DFT results

| compound | space group | system | method | result |
|---|---|---|---|---|
| Sc3ZrO6 | Ia-3 | (111) surface | r²SCAN+rVV10 | surface energy γ 1.13 J/m2 |
| Au₂SrGeSe₄ | C222₁ | - | r²SCAN+rVV10 | B_0 37 GPa |